Simulation summary

boron-doped Si–10% Ge alloy grown at 650 °C with a dopant concentration of 10^19.55 cm⁻³ by VASP (PBEsol) (remark: an upper limit) -> common logarithm of the compensating charge per cubic centimetre 12
LaMgSb2 (space group P4/nmm, tetragonal), (112)-oriented surface by PET-MAD -> E_TS for NH3 dissociation (relaxed and evaluated with an ML potential) -0.11 eV, MLIP molecular adsorption energy of NH3 (MLIP-relaxed structures) -1.13 eV, dissociative adsorption energy of NH3 with fragments on neighboring sites, relaxed and evaluated with a machine-learned potential -2.02 eV
BaAgSb (space group P63/mmc, hexagonal) by r2SCAN -> density 6.38 g/cm³, cohesion energy 3.42 eV/atom
YHfPt2 (space group Pmmn) by r2SCAN+rVV10 -> formation energy -1.2 eV/atom
Hg2ScTaO6 (space group R-3, rhombohedral), (10-14)-oriented surface by band alignment in G0W0 (on r2SCAN's bands) -> ionization energy (G0W0) 7.21 eV, EA (G0W0, most stable surface) 4.28 eV
Al23O27N5 (space group R3m, rhombohedral) by r2SCAN -> cell volume per atom 9 Å^3/atom
RbYO2 (space group R-3m, rhombohedral) by r2SCAN -> density 5.02 g/cm³, energy relative to the most stable decomposition products -115 meV atom⁻¹, cohesion energy 5.59 eV/atom
SmFe2B2 (space group Fddd) by PBEsol (remark: 4f moments left out) -> total magnetic moment per atom 0.0 μ_B/atom
H3C–Si–NH–Si(O)(O)–CH3 surface dimer under +2% strain by r2SCAN ΔSCF with a full core hole -> ΔBE(O 1s) -0.62 eV, 2p core-level shift (CLS) of the right-hand silicon atom 2.66 eV
Cs2Cd3Te4 (space group Ibam, orthorhombic) by r2SCAN -> total magnetic moment per atom 0.0 μ_B/atom
SrCu2SiSe4 (space group Ama2, orthorhombic) by r2SCAN+rVV10 -> formation energy -0.9 eV/atom
ScOI (space group P4/nmm), (001) surface by HSE06, with the vacuum from r2SCAN+rVV10 -> ionisation potential at the HSE06 level 6.37 eV, electron affinity χ calculated with HSE06 3.30 eV
GdAl (space group Cmcm) by r2SCAN -> formation energy -0.4 eV/atom
ThZrN2 (space group R-3m, rhombohedral), (10-14)-oriented surface by RPBE -> final-state energy E_FS for CH4 dissociation (adjacent fragments, RPBE) 0.59 eV
Rb2CdSiO4 (space group C2221, orthorhombic), O_i center by r2SCAN -> single-atom oxygen binding energy in the host -0.76 eV, effective volume of one added oxygen atom 17.2 Å³, change in total cell magnetisation on addition of one oxygen atom 0.00 μ_B
Si: the Si(001) surface with 1 Ge and 3 H added, structure 0dba20 by r2SCAN -> ΔE vs. initial structure -0.32 eV